Calculated properties

reaction Al(CH3CH(CH2)CH3)3* → Al(CH3CH(CH2)CH3)2* + CH3CH(CH2)CH3* on Al-terminated RuAl(100) precovered with 3.7 Cl per nm², 1.61 nm² cell by r2SCAN+rVV10//rev-vdW-DF2 (remark: the same calculation in rev-vdW-DF2 missed its lab check on clean surfaces' barriers) -> activation barrier from the adsorbed reactant 0.84 eV, energy of the transition state relative to the gas-phase reactant -1.44 eV, energy of the transition state less that on the clean surface, both relative to the gas -0.62 eV